At the HISS level, a neutral Y interstitial in Y3Au2Ga [P4/mmm] (24-atom cell) shows a N(E) within ~0.4 eV of EF of 0.406 states/eV per atom.